arsenic pentoxide (As₂O₅) (Fdd2); MACE-MPA-0 (machine-learned potential); E_form -1.14 eV/atom; vs measured: As2O5 (P212121): formation enthalpy = -924.9 kJ/mol, or -1.369 eV/atom
Sn₈S₂Se₃Te₃ (Pmm2); GGA-PBE; E_form -0.34 eV/atom